Calculated properties

Crystal & Case & Method & Remark & Vacuum-level shift ΔE_vac from the unmodified surface, with the slab-interior potential as reference [eV] \\
\hline
H/Si(111), coverage 5.2 H nm⁻², adsorbed on the clean 2×2 adatom/rest-atom reconstruction & 1.53 nm² cell & HSE06//r2SCAN+rVV10 & a rebuilt layer, which a real surface needn't reach; r2SCAN+rVV10 missed its lab check on level shifts & -0.07 \\
initially clean wurtzite ZnO(10-10) surface after adsorption of 0.7 HF molecules per nm² & 1.34 nm² cell & r2SCAN+rVV10 & - & 0.04 \\
α-cristobalite SiO2(101) with 4.9 single silanols per nm², after adsorbing 4.9 HCl per nm² & 1.63 nm² cell & r2SCAN+rVV10 & - & 1.02 \\
Si0.5Ge0.5(100)-(2×1), with one H on each dimer atom, after adsorbing 19.6 O per nm² & 1.23 nm² cell & HSE06//r2SCAN+rVV10 & a rebuilt layer, which a real surface needn't reach; one random arrangement of the alloy; r2SCAN+rVV10 missed its lab check on level shifts & 0.36 \\